Calculated properties

Crystal	Case	Method	Remark	Maximum of the total ionization cross section σ$_{ion}$(E) for electron collisions [Å²]
gaseous SiClBr2I	name: dibromochloroiodosilane	binary-encounter-Bethe (BEB) theory on G0W0 levels//ωB97X-D3(BJ)	this method missed its lab check	19.8
gaseous MgS	name: magnesium monosulfide	binary-encounter-Bethe (BEB) theory on Hartree-Fock orbitals with an ωB97M-V threshold	this method missed its lab check	10.3
gaseous Si2	name: disilicon	binary-encounter-Bethe (BEB) theory on G0W0 levels//ωB97X-D3(BJ)	this method missed its lab check	9.07
gaseous BH3(py)	name: trihydrido(pyridine)boron	binary-encounter-Bethe (BEB) theory on Hartree-Fock orbitals with an ωB97M-V threshold	this method missed its lab check	14.6